Computed values

1. CuAgAl₂Te₄ (I4̄): PET-OMAD-S (machine-learned potential) ΔE_f -0.27 eV atom⁻¹
2. Cr₂IrAu₅ (I4/mmm): OFR2 ΔE_f 0.10 eV atom⁻¹
3. Sr₃OTe₂ (P3̄m1): DFT-HSE06 ΔE_f -1.98 eV atom⁻¹
4. Nb₄GeSiN₂ (P6̄m2): DFT-r2SCAN ΔE_f -0.76 eV atom⁻¹
5. BaCuP (I41md): DFT (LDA) (remark: doubtful: it includes the strain energy of another functional's geometry) ΔE_f -0.74 eV atom⁻¹
6. Sn₃CuO₄ (Amm2): MACE-MPA-0 (machine-learned potential) (remark: doubtful: it includes the strain energy of another functional's geometry) ΔE_f -1.18 eV atom⁻¹
7. AgCu₃Al₄ (Cmmm): DFT-PBEsol ΔE_f -0.12 eV atom⁻¹
8. SiGe (P-3m1): PET-OMAD-S (machine-learned potential) ΔE_f 0.02 eV atom⁻¹
9. YCrO₃ (R3̄c): DFT-r2SCAN (remark: not the ground state) ΔE_f -3.15 eV atom⁻¹
10. Cs2Li4Br3Cl3 (I222): MS0 ΔE_f -1.91 eV atom⁻¹
11. ilmenite-type CaPbO3 (R-3): TM ΔE_f -1.89 eV atom⁻¹
12. LaFCl₂ (P6₃/mmc): OFR2 (remark: doubtful: it includes the strain energy of another functional's geometry) ΔE_f -3.14 eV atom⁻¹
13. Zr₄C₂SSe (P6̄m2): r2SCAN+SOC ΔE_f -1.51 eV atom⁻¹
14. K₂AlH₅ (P4/mmm): PBEsol+D3(BJ) ΔE_f -0.29 eV atom⁻¹
15. Li₂AgSn (F4̄3m): PET-OMAD-S (machine-learned potential) ΔE_f -0.40 eV atom⁻¹
16. Nb3IrRu2 (P4/mmm): DFT-r2SCAN ΔE_f -0.33 eV atom⁻¹
17. CdZn₂PBr₃ (Pm): DFT-r2SCAN ΔE_f -0.85 eV atom⁻¹
18. Sc2RuIn (P4/mmm): DFT-PBEsol ΔE_f -0.60 eV atom⁻¹
19. Sc2MgS4 (R3m): DFT (LDA) ΔE_f -1.76 eV atom⁻¹
20. Ag2ZnSnS2Se2 (Fmm2): PET-OMat-S (machine-learned potential) ΔE_f -0.37 eV atom⁻¹
21. MgGa₂Se₄ (P4̄2m): PBEsol+D3 ΔE_f -0.78 eV atom⁻¹
22. CaTa2O6 (P4/mmm): DFT-PBEsol ΔE_f -3.06 eV atom⁻¹
23. Ti₄ZnC₂Sb (P6̄m2): PET-OMat-S (machine-learned potential) ΔE_f -0.63 eV atom⁻¹
24. BiRhBr₆ (C2): HSE06+D3(BJ) ΔE_f -0.88 eV atom⁻¹
25. TiWN₂ (Pmmn): OFR2 (remark: doubtful: it includes the strain energy of another functional's geometry) ΔE_f -1.19 eV atom⁻¹
26. antiperovskite Er₃InC (Pm3̄m): MACE-MPA-0 (machine-learned potential) (remark: not the ground state) ΔE_f -0.57 eV atom⁻¹
27. BaMgAg2Te2F2 (P4mm): DFT-r2SCAN ΔE_f -1.76 eV atom⁻¹
28. SnO₂ (C2/m): N12 ΔE_f -1.67 eV atom⁻¹ [experimental value: SnO2 (rutile, P42/mnm): formation enthalpy = -138.8 kcal/mol]
29. InAu2Sb (R-3m): DFT-r2SCAN ΔE_f -0.10 eV atom⁻¹
30. PbSn₂ZnTe₄ (C2/m): DFT-r2SCAN ΔE_f -0.28 eV atom⁻¹
31. BaTl₂As₂ (R3̄m): DFT-PBEsol ΔE_f -0.42 eV atom⁻¹
32. RbCsAg₃AuAs₂ (Cm): DFT-PBEsol ΔE_f -0.14 eV atom⁻¹